Calculated properties

Within EAM (force field), the Fe-Ni compound FeNi₄ (space group Immm) (+1.5% (100) biaxial strain) is found to have an energy relative to the unstrained cell of 6.536 meV/atom and a mean in-plane stress, positive in tension of 6.267 GPa.